r2SCAN gives interstitial Cr in wurtzite BeO (space group P63mc) (remark: the guest may have taken a host atom's site; this charge state isn't settled) a distance from the Cr atom to its nearest neighbour, O (charge -1) of 1.89 Å.